Li2O6TaV (R3), at the lattice parameters of Li2TaNbO6 / GGA-PBEsol / average nearest-neighbor distance ⟨dNN⟩: 1.864 Å / mean bond length between the V site and its 6 nearest neighbours: 1.928 Å
CoGeNi3Si (P3m1), at the lattice parameters of PdNi3GeSi / GGA-PBEsol / average nearest-neighbor distance ⟨dNN⟩: 2.379 Å / mean bond length between the Co site and its 14 nearest neighbours: 2.625 Å
ordered Mg0.25Zn0.75Sn0.5Si0.5N2 (C2), uniaxially strained by +2.4% along [100], zero transverse strain / GGA-PBE / average nearest-neighbor distance ⟨dNN⟩: 1.895 Å / shortest Sn–X distance (X in the first shell): 2.085 Å / maximum first-shell bond length around tin: 2.101 Å
ZrCoH3 (Cmcm), spins ferromagnetic / GGA-PBEsol / average nearest-neighbor distance ⟨dNN⟩: 1.729 Å
GaS (gallium(II) sulfide), free-standing 2D crystal, uniaxially strained in-plane by +0.8%, normal to a shortest lattice vector / GGA-PBE / average nearest-neighbor distance ⟨dNN⟩: 2.359 Å / z_max − z_min of the atomic positions: 4.635 Å / shortest S–X distance (X in the first shell): 2.359 Å / maximum first-shell bond length around sulfur: 2.366 Å / lateral strain ε_lat (in-plane): -0.176 %
ordered Mg0.25Cd0.25Zn0.5O (Pm), uniaxially strained by +2% along [001], zero transverse strain / LDA / average nearest-neighbor distance ⟨dNN⟩: 1.983 Å / shortest Cd–X distance (X in the first shell): 2.148 Å / maximum first-shell bond length around cadmium: 2.201 Å
ordered W0.5Mo0.5S3, free-standing 2D crystal / GGA-PBEsol / average nearest-neighbor distance ⟨dNN⟩: 2.243 Å / z_max − z_min of the atomic positions: 7.363 Å / length of lattice vector a: 4.472 Å / b: 4.621 Å / first-shell ⟨d⟩ at the S site: 2.323 Å
GeO7SiY2 (Cm), +1% biaxial (010) strain at constant perpendicular cell length / GGA-PBE / average nearest-neighbor distance ⟨dNN⟩: 1.803 Å / shortest Ge–X distance (X in the first shell): 1.762 Å / maximum first-shell bond length around germanium: 1.774 Å
VNbS4, sheet / GGA-PBE / average nearest-neighbor distance ⟨dNN⟩: 2.408 Å / z_max − z_min of the atomic positions: 3.100 Å / length of lattice vector a: 3.279 Å / b: 5.663 Å / mean bond length between the V site and its 6 nearest neighbours: 2.398 Å
ordered InSb0.5As0.5 (P-4m2), at the lattice parameters of Ga2SbAs / GGA-PBE / average nearest-neighbor distance ⟨dNN⟩: 2.562 Å / mean bond length between the In site and its 4 nearest neighbours: 2.594 Å
Gd2O2S (P-3m1), on the lattice of Lu2O2S / GGA-PBE / average nearest-neighbor distance ⟨dNN⟩: 2.335 Å / mean bond length between the Gd site and its 4 nearest neighbours: 2.241 Å
SeTeW, free-standing 2D crystal, +2.4% equibiaxial in-plane strain / r²SCAN / average nearest-neighbor distance ⟨dNN⟩: 2.613 Å / z_max − z_min of the atomic positions: 3.691 Å / shortest W–X distance (X in the first shell): 2.550 Å / maximum first-shell bond length around tungsten: 2.741 Å
LiOsO3 (R-3c), +3% biaxial strain in the (0001) plane, other dimensions held / r²SCAN / average nearest-neighbor distance ⟨dNN⟩: 1.972 Å / shortest Li–X distance (X in the first shell): 2.009 Å / maximum first-shell bond length around lithium: 2.009 Å
Al5As3GaP3 (P3m1), +2% biaxial (0001) strain at constant perpendicular cell length / r²SCAN / average nearest-neighbor distance ⟨dNN⟩: 2.422 Å / shortest Al–X distance (X in the first shell): 2.382 Å / maximum first-shell bond length around aluminum: 2.473 Å
In2GaAlSe6, sheet, +3% biaxial strain in its plane / GGA-PBEsol / average nearest-neighbor distance ⟨dNN⟩: 2.488 Å / z_max − z_min of the atomic positions: 3.394 Å / shortest Se–X distance (X in the first shell): 2.338 Å / maximum first-shell bond length around selenium: 2.722 Å
S2Se2TaW, free-standing 2D crystal, +1.5% equibiaxial in-plane strain / GGA-PBEsol / average nearest-neighbor distance ⟨dNN⟩: 2.465 Å / z_max − z_min of the atomic positions: 3.200 Å / shortest Se–X distance (X in the first shell): 2.545 Å / maximum first-shell bond length around selenium: 2.597 Å
Ga3B3N4As2 (P3m1), on the lattice of Ga3B3N4P2 / rev-vdW-DF2 / average nearest-neighbor distance ⟨dNN⟩: 1.915 Å / first-shell ⟨d⟩ at the As site: 2.726 Å
NaAuTe (Cmcm), on the lattice of AgAuTe / GGA-PBEsol / average nearest-neighbor distance ⟨dNN⟩: 2.869 Å / mean bond length between the Na site and its 6 nearest neighbours: 3.224 Å
Pd5Pt3 (Cmm2), +2% biaxial (001) strain at constant perpendicular cell length / GGA-PBEsol / average nearest-neighbor distance ⟨dNN⟩: 2.738 Å / shortest Pd–X distance (X in the first shell): 2.732 Å / maximum first-shell bond length around palladium: 2.802 Å
Li2Ca2Mg2O5 (P-3m1), on the lattice of Li2Sr2Mg2O5 / GGA-PBE / average nearest-neighbor distance ⟨dNN⟩: 2.241 Å / mean bond length between the Ca site and its 6 nearest neighbours: 2.425 Å
AgCl6Cs2Y (Fm-3m), +2% biaxial (001) strain at constant perpendicular cell length / GGA-PBEsol / average nearest-neighbor distance ⟨dNN⟩: 2.858 Å / shortest Cl–X distance (X in the first shell): 2.621 Å / maximum first-shell bond length around chlorine: 2.762 Å
AsTe (Fm-3m), +1% biaxial (111) strain at constant perpendicular cell length / GGA-PBEsol / average nearest-neighbor distance ⟨dNN⟩: 2.938 Å / shortest As–X distance (X in the first shell): 2.938 Å / maximum first-shell bond length around arsenic: 2.938 Å
SbScSe2Te (R3m), at the lattice parameters of SbGaSe2Te / PBE+D3(BJ) / average nearest-neighbor distance ⟨dNN⟩: 2.780 Å / mean bond length between the Sc site and its 6 nearest neighbours: 2.804 Å
Cr3Si4Ta (R3), uniaxially strained by +3% along [0001], zero transverse strain / GGA-PBEsol / average nearest-neighbor distance ⟨dNN⟩: 2.357 Å / shortest Si–X distance (X in the first shell): 2.309 Å / maximum first-shell bond length around silicon: 3.080 Å
HgPSbZn2 (P4mm), at the lattice parameters of HgZn2PAs / PBE+D3(BJ) (remark: doubtful) / average nearest-neighbor distance ⟨dNN⟩: 2.580 Å
La2CdSiO6 (P4/mmm), on the lattice of La2NiSiO6 / GGA-PBEsol / average nearest-neighbor distance ⟨dNN⟩: 1.960 Å / mean bond length between the Cd site and its 4 nearest neighbours: 1.868 Å
CdS (cadmium sulphide) (P63mc), [11-20]–[1-100] shear strain: +2.4% / GGA-PBE / average nearest-neighbor distance ⟨dNN⟩: 2.566 Å / shortest Cd–X distance (X in the first shell): 2.566 Å / maximum first-shell bond length around cadmium: 2.573 Å
F4PbSr (P4/mmm), at the lattice parameters of SrCaF4 / GGA-PBEsol / average nearest-neighbor distance ⟨dNN⟩: 2.410 Å / mean bond length between the Pb site and its 8 nearest neighbours: 2.447 Å
CoH3Sn (Cmcm), uniaxially strained by +3% along [001], zero transverse strain / PBE+D3(BJ) / average nearest-neighbor distance ⟨dNN⟩: 1.480 Å / shortest Co–X distance (X in the first shell): 1.592 Å / maximum first-shell bond length around cobalt: 1.626 Å
As3BiSe2Te4 (Cm), at the lattice parameters of BiSb3Se2Te4 / PBE+D3(BJ) (remark: doubtful: the cells may differ in a second way, such as a distortion that only some of them made, so their differences needn't come from the stated change) / average nearest-neighbor distance ⟨dNN⟩: 2.832 Å / mean bond length between the As site and its 6 nearest neighbours: 2.929 Å
CuAu-ordered Ga0.5Al0.5N, +3% biaxial (110) strain at constant perpendicular cell length / GGA-PBEsol / average nearest-neighbor distance ⟨dNN⟩: 1.947 Å / shortest N–X distance (X in the first shell): 1.933 Å / maximum first-shell bond length around nitrogen: 1.987 Å
As2Pb4S5Te2 (R-3m), at the lattice parameters of Pb4Sb2S5Te2 / r2SCAN+rVV10 / average nearest-neighbor distance ⟨dNN⟩: 2.918 Å / mean bond length between the As site and its 6 nearest neighbours: 2.857 Å